Simulation summary

InGaZnO₄ (amorphous, low density, 4.75 g/cm³), Ga atom (bonded to 4 O; 3.03 Å from the defect) at interstitial H (charge -1; as H on metal; nearest metals Ga at 1.6 Å, In at 2.3 Å, Zn at 2.7 Å, Ga at 3.0 Å and Ga at 3.0 Å) by HSE06 on r2SCAN geometries (remark: such values missed their lab check; a learned potential made the glass; usually not the lowest form at this charge; includes a lasting rearrangement of the glass) -> NQCC C_Q for Ga-71 -6.1 MHz